compound & space group & case & method & remark & result \\
\hline
interstitially dissolved F at the Σ3 (112)[1-10] symmetric tilt grain boundary in CsCl-type NiAl & - & GB solute coverage = 4.98 atoms nm⁻² & r2SCAN & the solute changed the boundary's structure & nearest-neighbour F–Al spacing (minimum) 1.91 Å; nearest-neighbour F–Ni spacing (minimum) 2.16 Å; Bader charge on the fluorine solute -1.05 e; normal expansion relative to the clean grain boundary 0.65 Å \\
F-decorated interface (3.3 F/nm²) between the Al and Al$_{2}$ terminations of θ-CuAl$_{2}$(110) & - & from bottom to top, no twist between close-packed directions & r2SCAN & an idealized interface & nearest-neighbour F–Al spacing (minimum) 1.78 Å; nearest-neighbour F–Cu spacing (minimum) 3.25 Å \\
ScAl & No. 221 & fluorine trapped by the aluminum vacancy, fluorine with 1 Al and 4 Sc in its coordination shell & r2SCAN & - & nearest F–Al separation 1.98 Å; nearest F–Sc separation 2.31 Å; off-center displacement of F from the vacancy at the nearest ideal Al site 1.68 Å \\
Al & Fm-3m & Cu-F pair (Cu on Al's site and F off-centre on a vacant Al site), 108-site supercell, 3.36 Å apart, on lattice sites 4.88 Å apart, sharing 2 host neighbours, F beside 3 Al & r2SCAN & - & nearest F–Al separation 1.94 Å; displacement of F from the ideal lattice site 1.54 Å \\
CoAl & Pm-3m & interstitial F, most stable site, F next to 2 Al and 2 Co & r2SCAN & run without spin, though r2SCAN would give the crystal moments & nearest F–Al separation 1.86 Å; nearest F–Co separation 1.86 Å; d(F–nearest ideal Co site) 1.49 Å \\
interstitial F at the Σ11 (113)[1-10] symmetric tilt grain boundary in L12 Al3Sc & - & GB solute coverage = 1.81 atoms nm⁻² & r2SCAN & - & nearest-neighbour F–Al spacing (minimum) 1.80 Å; nearest-neighbour F–Sc spacing (minimum) 2.06 Å; Bader charge on the fluorine solute -0.98 e; normal expansion relative to the clean grain boundary 0.17 Å \\